Simulation summary

- La2VAsO8 (I-4m2, tetragonal): HSE06+BSE reflectance at 589 nm 11.01 %, index of refraction at 589 nm 1.993
- Y3Pt8Cu (Cm, monoclinic), neutral Y-on-Pt antisite defect (site 1 of 4), 36-atom host supercell, chemical potentials taken from the elemental phases: DFT (r2SCAN) (remark: doubtful: it includes the strain energy of another functional's geometry) formation energy E_f 0.38 eV
- CrPd6Zn (Pmmm, orthorhombic), Au substitutional on Pd (next to 2 Cr, 8 Pd and 2 Zn), site fraction 1/24: BEEF-vdW (remark: doubtful: it includes the strain energy of another functional's geometry) substitution energy E_sub 0.06 eV
- GaPO2S2 (P1), Sb substituting for S (site 1 of 2), 1 in 12: DFT (r2SCAN) substitution energy E_sub 2.25 eV
- Pb4CdS5 (I4/m), (001) surface, 8.8 Å film: DFT (PBEsol) valence band maximum below the vacuum level 4.65 eV
- Hf4TiC2N3 (Immm, orthorhombic): SevenNet-l3i5 (machine-learned potential) (remark: without LO-TO splitting) highest phonon wavenumber at q = 0 (without LO–TO splitting) 561 cm⁻¹
- Ta2WS5Se (Cm, monoclinic), two-dimensional crystal, 2-layer-thick film: rVV10 mean density of states in a window of roughly ±0.2 eV centred on E_F 0.608 states/eV per atom
- FrAlGe (P4/nmm, tetragonal), (100)-oriented surface, 10.8 Å slab: hybrid DFT (HSE06) workfunction 2.47 eV